DFT results

[DFT-LDA] La5Cu2Bi (space group #140), Y on the La site (YLa) (12-fold site), on 1 of 20 sublattice sites (remark: doubtful: the cells may differ in a second way, such as a distortion that only some of them made, so their differences needn't come from the stated change): density of states within about 0.4 eV of the Fermi level = 1.125 states/eV per atom
[optB88-vdW] TaPt4Zn3 (space group #123), neutral missing Pt atom (VPt) (next to 4 Pt, 4 Ta and 4 Zn), simulation box of 32 atoms: density of states within about 0.4 eV of the Fermi level = 0.373 states/eV per atom
[DFT-LDA] La2Au3GaAl4 (space group P-4m2): density of states within about 0.4 eV of the Fermi level = 0.440 states/eV per atom
[HSEsol+SOC] Ba3Sc2NbO9 (space group #164), neutral missing Ba atom (VBa) (site 2 of 2), simulation box of 30 atoms: density of states within about 0.4 eV of the Fermi level = 0.506 states/eV per atom
[r2SCAN meta-GGA] Hf3NbPt4Ge4 (space group #6): density of states within about 0.4 eV of the Fermi level = 0.369 states/eV per atom, energy of mixing from HfPtGe and NbPtGe in the Pnma structure = 3.191 meV/atom
[AM05] Si3C2 (space group #44): density of states within about 0.4 eV of the Fermi level = 0.089 states/eV per atom
[r²SCAN+SOC] VPdS2 (space group #187), neutral missing Pd atom (Va_Pd), simulation box of 36 atoms: density of states within about 0.4 eV of the Fermi level = 0.625 states/eV per atom
[r²SCAN+rVV10] Y2PtAl6Ge4 (space group #166), As on the Ge site (AsGe) (7-fold site), on 1 of 16 sublattice sites: density of states within about 0.4 eV of the Fermi level = 0.239 states/eV per atom